r²SCAN+SOC gives Sb substituting for Mg (4-fold site) in Mg2TiO4 in P4122 (1 in 8) a net spin moment of the cell of 0.991 μB, a largest spin moment on one atom of 0.425 μB and a largest orbital moment on one atom, in size of 0.006 μB. DFT (r2SCAN) predicts that a neutral F interstitial in W6PCl17 in Imm2 (24-atom cell) has a net spin moment of the cell of 1 μB. DFT (PBEsol) predicts that a Mn substitutional on Zn in ordered Mg0.5Zn0.5O in I-42d, tetragonal (+0.75% (001) epitaxial strain, dopant fraction 1/8) has a net spin moment of the cell of 5.001 μB and a largest spin moment on one atom of 4.271 μB. DFT (r2SCAN) gives V substituting for Cr in SrCrO4 in I41/a (25% V) a net spin moment of the cell of 1 μB and a largest spin moment on one atom of 0.214 μB. DFT (r2SCAN) gives an Er substitutional on Al (4-fold site) in theta-Al2O3 (sublattice concentration 1/24) a net spin moment of the cell of 3 μB and a largest spin moment on one atom of 2.931 μB. r²SCAN+rVV10 gives a neutral Na monovacancy (site 2 of 2) in rubidium sodium actinium iodide RbNa2AcI6 in R3, rhombohedral (periodic cell with 30 atoms) a net spin moment of the cell of 0.999 μB and a largest spin moment on one atom of 0.133 μB. DFT-LDA gives a neutral N monovacancy (site 1 of 4) in zinc gallium aluminum nitride Zn3GaAlN4 in Cc, monoclinic (periodic cell with 36 atoms) (remark: doubtful) a net spin moment of the cell of 0.220 μB and a largest spin moment on one atom of 0.038 μB. DD-PBE0 predicts that neutral interstitial H in Ba2NH in R3m, rhombohedral (periodic cell with 28 atoms) (remark: doubtful) has a net spin moment of the cell of 0.250 μB and a largest spin moment on one atom of 0.006 μB. DFT (r2SCAN) predicts that As substituting for Se (site 1 of 5) in a sheet of Ga8Te3Se5 (10% As) has a net spin moment of the cell of 1 μB and a largest spin moment on one atom of 0.251 μB. r²SCAN+rVV10 gives Nb substituting for Si in β-Si3N4 in P63/m (8.33% Nb) a net spin moment of the cell of 1 μB. r²SCAN+D3(BJ) predicts that a Sb substitutional on S in AgCuHgSiS4 in I-4, tetragonal (sublattice concentration 1/16) (remark: doubtful) has a net spin moment of the cell of 0.333 μB and a largest spin moment on one atom of 0.066 μB. DFT (r2SCAN) predicts that a P substitutional on S (5-fold site) in manganese tin sulfide Mn2SnS4 in Cmmm, orthorhombic (sublattice concentration 1/16) (remark: doubtful) has a net spin moment of the cell of 0.026 μB and a largest spin moment on one atom of 4.403 μB. r²SCAN+rVV10 gives a Cr substitutional on vanadium in magnesium vanadium oxide Mg3VO4 in Cmmm, orthorhombic (sublattice concentration 1/4) a net spin moment of the cell of 1 μB and a largest spin moment on one atom of 3.290 μB. DFT-LDA predicts that Sb substituting for Se in SrSeO3 in Pnma (25% Sb) (remark: doubtful) has a net spin moment of the cell of 0.187 μB and a largest spin moment on one atom of 0.036 μB. DFT (PBEsol) predicts that a Fe substitutional on Al (site 2 of 2) in indium aluminum arsenide In5Al2As7 in P1, triclinic (sublattice concentration 1/4) (remark: doubtful: the moment doesn't fit the electron count, so bands are partly filled on this k-mesh) has a net spin moment of the cell of 4.111 μB and a largest spin moment on one atom of 3.024 μB. DFT-LDA predicts that Sb substituting for S in Cd2HgSTe2 in I-4m2 (1 in 5) (remark: doubtful) has a net spin moment of the cell of 0.171 μB and a largest spin moment on one atom of 0.082 μB.